Simulation summary

Crystal & Case & Functional & Remark & Carbon-scandium distance in the transition-state geometry, for the bond that forms [angstrom] & Aluminum-fluorine distance in the transition-state geometry, for the bond that forms [angstrom] & r(Al-C) at the TS, bond broken [angstrom] & r(F-Sc) at the TS, bond broken [angstrom] & ν$_{imag}$ of the transition state (lower bound) [cm⁻¹] \\
\hline
five-coordinate site of ScF$_3$(100) & ligand transfer F* + AlCl(CH3)2 → CH3* + AlFCl(CH3), which hands CH3 to a top Sc atom (originally bonded to 5 F; already with 1 CH3 in place of as many F), surface unit cell of 1.62 nm² & r2SCAN+rVV10 & other bonds change too & 2.21 & 1.82 & 3.02 & 2.48 & 92 \\